[transition-state theory on rev-vdW-DF2//r2SCAN+rVV10] a-WO3 surface (4.1 OH nm⁻²) representing the native oxide of tungsten, reaction C6H11O* + H2 → C6H12O + H* at a full inhibitor layer of 3-hexyne (bound by hexyne + H* → C6H11*; 2.7 per nm²), 1.46 nm² cell, gas at 10 Pa (remark: r2SCAN+rVV10 missed its lab check on layers' densities and losses; one patch of a glass that a learned potential made): Arrhenius activation energy of the reaction from the adsorbed state (250 °C) = 2.25 eV, log10 of the rate constant of the reaction from the adsorbed state in s⁻¹ (250 °C) = -10.5, log10 of the reverse rate constant in s⁻¹ (250 °C) = 1.6, log10 of the reaction probability per collision (250 °C) = -24.5
[transition-state theory on rev-vdW-DF2//r2SCAN+rVV10] clean copper (111) surface, reaction Ru(dmpd)2 → C14H21Ru* + H* (by C-H scission; Ru(dmpd)2 = bis(2,4-dimethylpentadienyl)ruthenium) at a full inhibitor layer of butanethiol (bound by BuSH → C4H9S* + ½ H2; 6.1 per nm²), less one molecule per cell,, 1.48 nm² cell, gas at 10 Pa (remark: not checked against measurements; a higher saddle may lie on the way; a surface atom is drawn up, over an unknown barrier; an unconfirmed saddle; with estimated vibrations): Arrhenius activation energy of the reaction from the adsorbed state (250 °C) = 3.61 eV, log10 of the rate constant of the reaction from the adsorbed state in s⁻¹ (250 °C) = -20.4, log10 of the reaction probability per collision (250 °C) = -35.4
[rev-vdW-DF2//r2SCAN+rVV10] AlN(0001), with NH2 on three in four of the top Al atoms and NH3 on the rest, carrying the product of N-H* + MoO2(acac)2 → N-MoO(OH)(acac)2*, reaction MoO(OH)(acac)2* + H2 → MoHO(OH)(acac)* + Hacac, 1.00 nm² cell (remark: not checked against measurements; an unconfirmed saddle; the adsorbed and transition states count from slightly different forms of the surface; the polar slab has an unscreened field; the precursor's own reaction is doubtful; the saddle covers only part of the step): activation barrier (from the adsorbed state) = 0.94 eV
[transition-state theory on rev-vdW-DF2//r2SCAN+rVV10] Ge(100)-(2×1):H with one H per dimer atom, reaction HfCl4 → HfCl3* + Cl*, 1.28 nm² cell, gas at 10 Pa (remark: this method missed its lab check on sticking probabilities; with estimated vibrations): log10 of the rate constant of the reaction from the adsorbed state in s⁻¹ (250 °C) = -2.7